{"compound": "yttrium indium aluminum nitride Y3In4AlN8", "space_group": "C222", "system": "+3% [100] uniaxial strain", "method": "PBEsol", "strain energy [meV per atom]": 7.630, "uniaxial tensile stress (negative in compression) [GPa]": 6.315}
{"compound": "hafnium tin sulfide HfSnS4", "system": "free-standing 2D crystal, uniaxial ε = +4.5% along the shortest lattice translation", "method": "PET-MAD-S 1.6 (machine-learned potential)", "strain energy [meV per atom]": 16.43, "σ_2D (uniaxial, tensile positive) [N/m]": 2.924}
{"compound": "cadmium zinc telluride CdZnTe2", "space_group": "P3m1", "system": "+1.5% isotropic strain within the (0001) plane", "method": "CHGNet 0.3.0 (machine-learned potential)", "strain energy [meV per atom]": 1.351, "avg. in-plane stress (+ = tension) [GPa]": 0.427}
{"compound": "zirconium titanium oxide ZrTi3O8", "space_group": "C222", "system": "-0.8% [001] uniaxial strain", "method": "rigid-ion Morse (force field)", "strain energy [meV per atom]": 0.550, "uniaxial tensile stress (negative in compression) [GPa]": -1.761}
{"compound": "LiSbSe2", "space_group": "I41/amd", "system": "-0.75% isotropic strain within the (100) plane", "method": "PBEsol", "strain energy [meV per atom]": 1.053, "avg. in-plane stress (+ = tension) [GPa]": -0.976}
{"compound": "Sn4Ge7Si", "space_group": "P3m1", "system": "+1.6% biaxial strain in the (0001) plane", "method": "LDA", "remark": "doubtful", "strain energy [meV per atom]": 5.241}
{"compound": "yttrium iron silicide YFe2Si2", "space_group": "I4/mmm", "system": "+1% isotropic strain within the (001) plane", "method": "PET-OMat-S (machine-learned potential)", "strain energy [meV per atom]": 2.100, "avg. in-plane stress (+ = tension) [GPa]": 2.282}
{"compound": "silver lithium sulfide Ag3LiS2", "space_group": "Ibam", "system": "-0.75% [100] uniaxial strain", "method": "CHGNet 0.3.0 (machine-learned potential)", "strain energy [meV per atom]": 0.019, "uniaxial tensile stress (negative in compression) [GPa]": -0.030}